According to rev-vdW-DF2, an ordered monolayer of the phosphonic acid C4H11O3P (R-PO(OH)2 → RPO3* + H2, R = butyl) on bare (111)-oriented aluminum surface (4.84 molecules/nm², 1 per cell) (remark: this kind of calculation missed its lab check; the molecules pull a cation off the surface, and may etch it) has a monolayer thickness (top atom of the uncoated surface to top atom of the molecules, excluding H) of 8.1 Å.
According to binary-encounter-Bethe (BEB) theory on G0W0 levels//ωB97X-D3(BJ), gaseous Zn(SiMe3)2 (name: bis(trimethylsilyl)zinc) (remark: this method missed its lab check) has a maximum total electron ionization cross section σ_max of 30.8 Å².
According to PBEsol, polar o-Hf0.5Zr0.5O2 co-doped with cation-site Ga (3.12%) and anion-site F (1.56%) (σ = 0, Zr16Hf15GaO63F SQS (one configuration), monodomain, direction 1 = longest axis, direction 3 = +P defined from the fluorite structure) (remark: not checked against measurements) has an elastic stiffness constant C44 of 80 GPa, an elastic stiffness constant C55 of 81 GPa and an elastic stiffness constant C66 of 120 GPa.
According to LAK on r²SCAN geometries, a Zn atom (bonded to 4 O; 3.09 Å from the defect) at an O vacancy (charge +2; the missing O was bonded to 1 In, 1 Ga and 2 Zn; nearest metals Ga at 2.3 Å, Zn at 2.3 Å, Zn at 2.5 Å, In at 2.6 Å and Zn at 3.1 Å) in amorphous In-Ga-Zn-O (In:Ga:Zn = 3:2:1) (remark: such values missed their lab check; a learned potential made the glass) has a ⁶⁷Zn quadrupole coupling constant (C_Q) of 28.5 MHz.
At the rev-vdW-DF2 level, the reaction Ru(Me-amd)2(CO)2* → Ru(Me-amd)(CO)2* + Me-amd* on Ru(0001) precovered with 3.8 NH per nm² (1.59 nm² cell, Me-amd: N,N'-dimethylacetamidinate) (remark: this method missed its lab check on clean surfaces' barriers; the barrier may be far too high, as the path may not begin at the reactant's lowest pose; DFT didn't follow the whole path) shows a forward barrier Ea,fwd, referenced to the adsorbed reactant of 0.56 eV and a TS energy vs. gas-phase reactant of -3.15 eV.
According to r²SCAN ΔSCF, an In atom (with a share of the trapped electrons; neighbours O at 2.07, 2.10 and 2.19 Å; nearest metal In at 2.66 Å; 1.47 Å from the defect) at an O vacancy (charge 0; the missing O was bonded to 3 In; nearest metals In at 1.5 Å, In at 2.3 Å, In at 2.8 Å, In at 3.8 Å and In at 3.9 Å) in amorphous In-Ga-Zn-O (In:Ga:Zn = 4:1:1) (remark: not checked against measurements; a learned potential made the glass; includes a lasting rearrangement of the glass) has a ΔEB(In 3d) with respect to the pristine-film In average of -0.05 eV.
According to PBEsol, a cluster of 5 In atoms on α-cristobalite SiO2(101) terminated by 2.4 OSi(CH3)3 and 2.4 OH groups per square nanometer (lowest-energy geometry found, no chemical reaction with the support) (remark: the same calculation in r2SCAN+rVV10 missed its lab check; an atom lies within the surface; may include a change of the surface itself; includes the cost of raising sunken adatoms to the surface; rests on an intact structure that is metastable against reacting with the surface) has an Eb = [n E_adatom/slab − E_cluster/slab − (n − 1) E_slab]/n of 1.05 eV and an energy to remove one atom from the cluster as an isolated adatom of 1.54 eV.
At the RPBE level, W substitution for Ni at the (101) TB in MnP-type NiSi (1.01 nm² per solute atom) (remark: not checked against measurements) shows a minimum segregation energy over all sites, relative to a substitutional site in bulk NiSi (negative if bound) of -0.15 eV.
At the HSE06 level, a Fe–Ge defect pair (Fe_Ga–Ge_Ga) in beta-gallium sesquioxide (lowest-energy configuration for each charge state) (remark: the supercell may bias an open shell's anisotropy; not checked against measurements) shows a rate of change of the formation energy with equibiaxial tensile strain in (001), charge +1, Fermi level at the top of the valence band of -18 meV/% and a ∂E_form/∂ε for [100] uniaxial loading with free lateral relaxation, tensile strain positive, charge +1, Fermi energy at the VBM of -10 meV/%.
According to r2SCAN, 4H-SiC:Be (P63mc, [Be] = 3.0×10²¹ cm⁻³, 6.25% of C sites) (dopants: neutral and periodic, site: quasi-cubic, neighbors: 4 Si, lattice: undoped r2SCAN, site symmetry: 3m, SOC: off) (remark: not checked against measurements; another form is close in energy, and other methods may prefer it; the valence band edge is ill-defined) has a shift due to doping of the lowest-energy majority-spin level arising from the splitting of the valence band maximum (VBM) of -0.155 eV, a spectral weight w of the lowest-lying sublevel of the majority-spin valence-band edge of 66 %, a shift of the second-lowest majority-spin VBM-derived level upon doping of 2.051 eV and a majority-spin spectral weight of the second-lowest level of the split valence band edge of 22 %.
According to HSE06, a Si dangling bond (backed by two Si and one O) with added F near the interface of SiO2 on Si0.75Ge0.25(001) strained to Si (0.8 Å from interface 2 on the Si0.75Ge0.25 side) (remark: one site in one model; the site was built around H, so may be tight; a lower structure may be missing; not checked against measurements) has a F passivation (binding) energy vs. interstitial F at 8.4 Å depth in Si0.75Ge0.25, EF − E_VBM = 0 in Si0.75Ge0.25, positive if bound of 2.30 eV, a ΔEb (positive if bound) with respect to F_i 8.4 Å deep in the Si0.75Ge0.25, EF at midgap(Si0.75Ge0.25) of 3.07 eV and an Eb (positive = bound) vs. F_i at 8.4 Å depth in Si0.75Ge0.25, EF = E_CBM of Si0.75Ge0.25 of 2.83 eV.
According to ωB97M-V/SMD//B3LYP-D4 with 12 explicit outer waters and a learned potential's vibrations, the aqueous conversion of [Cr(C2H7O7P2)(H2O)5]²⁺ (octahedral, quartet, ligand bound by 1 phosphoryl O, protonated at alcohol O and phosphoryl O ×3) to [Cr(C2H7O7P2)(H2O)4]²⁺ (octahedral, quartet, ligand bound by 2 phosphoryl O, protonated at alcohol O and phosphoryl O ×3) (balanced by liquid water; ligand, in any protonation state: 1-hydroxyethane-1,1-diphosphonate) (remark: not checked against measurements; unsure by about 10 kJ/mol) has a standard free energy change ΔG° at 25 °C of 6.0 kJ/mol.
According to HSE06-D3(BJ), the band of the C-C stretch of CH bonded to two C and Ru (the lower in wavenumber of 2 such; one mode per cell) at the reacting site after the step N-H* + RuCp2 → N-Ru(C5H5)* + CpH on NH2/NH-terminated β-Si3N4(0001) (6.0 NH2 nm⁻², 6.0 NH nm⁻²) (1.5 nm² supercell) (remark: not checked against measurements; the product may have lower forms) has an infrared intensity I⊥ (per cell, field perpendicular to the surface plane) of 8.1 km/mol.
At the r²SCAN ΔSCF level, Hf on La's site next to N on O's site in hexagonal La2O3 in P-3m1 (charge -2, on the O site with 4 La at 2.37 to 2.45 Å, atom: N with 1 Hf at 2.02 Å and 4 La at 2.44 to 3.28 Å, part of the defect) (remark: such values missed their lab check) shows a N 1s core-level shift with respect to N_O in the -1 charge state of 0.14 eV, an initial-state N 1s binding-energy shift with respect to the N_O defect with charge -1 of 0.16 eV and a final-state screening term in ΔEB(N 1s) relative to N_O(q = -1) of -0.02 eV.
According to ωB97X-D3(BJ), the gas-phase ligand exchange Pt(CH2CHCH2)2 + SiCl(CH3)3 → Pt(CH2CHCH2)Cl + Si(CH2CHCH2)(CH3)3 has an entropy of the singlet transition state for step 1 of 2 relative to the separated reactants at 298 K and 1 bar of -171.4 J/(mol K) and a ZPE contribution to ΔH‡ referenced to infinitely separated reactants (singlet channel, step 1 of 2) of 2.3 kJ/mol.
According to RPBE//rev-vdW-DF2, the reaction Ir(Cp)* + H* → Ir* + CpH* on Ir(100) (remark: this method puts whole depositions too far uphill) has an energy change of the surface reaction, each species adsorbed on its own of 1.05 eV.
At the rev-vdW-DF2 level, the reaction 4 Co(s) + Si2H6(g) → 2 Co2Si(s) + 3 H2(g) (remark: not checked against measurements) shows a ZPE-uncorrected reaction energy (electronic energies only) of -3.20 eV, a reaction Gibbs energy at 200 °C with all gaseous species at partial pressures of 1 bar of -4.14 eV, a reaction Gibbs energy at 300 °C with all gaseous species at partial pressures of 1 bar of -4.31 eV and a reaction Gibbs energy at 400 °C with all gaseous species at partial pressures of 1 bar of -4.49 eV.
According to r2SCAN, P on Ge's site at the 90° Shockley partial in Ge in Fd-3m (Burgers vector 1/6⟨112⟩, line along ⟨110⟩, glide plane (111), core structure: glide set, with the single-period reconstruction, one defect per 16.1 Å of line) has a distance between P and its closest neighboring atom at the core, charge -1 of 2.37 Å, a q_Löwdin(P) at the dislocation core, defect charge q = -1 of -0.06 e, a separation between the most favourable binding site and the centre of the dislocation core in charge state -1 of 1.6 Å and a Voronoi excess volume, before segregation, of its most favourable core site at charge -1 of -0.6 %.
At the r²SCAN+rVV10 level, a Si atom (in H7NSi3; bonded to 2 H and N, and to N of the surface; one of 2 alike) of reacted trisilylamine (split into H7NSi3 (on N) and 2 × H (on Ga)) on pristine GaN (10-10) facet (θ = 1.01 nm⁻²) (remark: other products may be lower) shows a Si-H bond length (min) of 1.47 Å, a longest Si–H bond length of 1.56 Å, a bond length d(Si-N) of 1.72 Å, a distance from adsorbate Si to the bonded surface N atom of 1.72 Å and a height relative to the topmost heavy atom of the surface before adsorption of 1.6 Å.
According to r²SCAN+rVV10, GaSe, 4 layers, AbbA CaaC AccA CbbC stacking order (atomic planes listed from the bottom, A/B/C for anions and a/b/c for cations) has an a (constrained to the monolayer lattice constant aML) of 3.751 Å.
At the CCSD(T) with measured sublimation enthalpies level, the reaction Cu(P(CH3)3)Cp(g) + Al(CH3)3(g) → Cu(s) + Al(CH3)2Cp(g) + P(CH3)3(g) + 1/2 C2H4(g) + 1/2 H2(g) shows a ΔHr at 298 K of 0.48 eV.
According to r²SCAN ΔSCF on r²SCAN+rVV10 geometries, a C atom (in C4H10AlO; bonded to 3 H and C; one of 2 alike) of reacted AlMe2(OiPr) (split into C4H10AlO (on Ge and Si) and CH3 (on Si)) on uncovered (100) face of Si0.5Ge0.5, reconstructed into asymmetric dimers with primitive (2×2) periodicity (θ = 0.82 nm⁻²) (remark: its lab check passed, but had no case like this; one random arrangement of the alloy; other products may be lower) has a C 1s binding energy (referenced to the vacuum level of the adsorbate-free surface, calibrated to one measured line) of 290.36 eV.
At the ωB97M-V/C-PCM//B3LYP-D4 with no outer waters level, the aqueous complexation reaction [Sn(H2O)5]2+ + NH3 = [Sn(NH3)(H2O)4]2+ + H2O (remark: the same calculation in ωB97M-V/SMD missed its lab check) shows a log10 of the stability constant at 25 °C of 7.1.
At the HISS + one-dimensional multiphonon theory with HSE06 coupling level, Pt on Si's site next to interstitial F in diamond cubic Si in Fd-3m (net spin 0 μB at charge +1 and 1 μB at charge 0, in a metastable form at charge +1) (remark: from an extrapolated curve; other routes probably dominate; such values missed their lab check badly, and real capture can be far faster) shows a direct non-radiative multiphonon capture cross-section for electrons at 300 K, defect initially in charge state +1 of 1.4e-22 cm² and a hole-capture cross section of the 0 charge state at 300 K, direct multiphonon process of 5.4e-22 cm².